Compound, Symmetry, Functional, Average Bader volume per Ba atom [Å³], Average Bader volume per In atom [Å³], Average Bader volume per Ga atom [Å³]
tetragonal BaInGa, "P4/nmm, tetragonal", r²SCAN, 32.3, 26.8, 33.2